Task: estimate the r2SCAN+D3(BJ)-ATM result for the (1 0 0) surface plane of Ca1 Cu2 Mg2 (I4/mmm, no. 139) (8.3 Å thick).
Answer: work function 3.58 eV

Q: What does PBEsol give for Al1 Sb2 Y6 (P-62m, no. 189)?
A: The bulk modulus is 62 GPa.

Q: What does PBEsol give for a S substitutional on Te (STe) in B3 BeTe (1/27 substitution)?
A: The substitution energy is -0.93 eV.

Task: estimate the r²SCAN result for Rh3 Sc1 Y2 (P4/mmm, no. 123).
Answer: formation energy -0.94 eV/atom

Q: What does PBEsol give for a nanosheet of Br3 Y1?
A: The ionization energy is 7.53 eV.

Task: estimate the PBEsol result for a Cd substitutional on Al (CdAl) (site 2 of 2) in ordered Ga<sub>0.4</sub>Al<sub>0.6</sub>N (Imm2, no. 44) (1/15 substitution).
Answer: substitution energy 5.79 eV

Task: estimate the PBEsol result for Mo1 Pt1 Rh1 (I4mm, no. 107).
Answer: density of states within about 0.4 eV of the Fermi level 0.758 states/eV per atom

Task: estimate the LDA result for the (101) surface of Sc5Ru4Pt (P4/mmm) (12.5 Å film) (remark: doubtful: it includes the strain energy of another functional's geometry).
Answer: surface energy 2.63 J/m2